Computed values

O-exchanged, initially bare TiN(100) (5.6 N nm⁻² replaced), reaction N(surface) + H2O(g) + 1/2 H2(g) → O(surface) + NH3(g), 0.71 nm² cell; RPBE//r²SCAN+rVV10 (remark: not checked against measurements); mean reaction energy (from zero up to this coverage): -0.39 eV; mean reaction energy (from 2.8 per nm² up to this coverage): -0.30 eV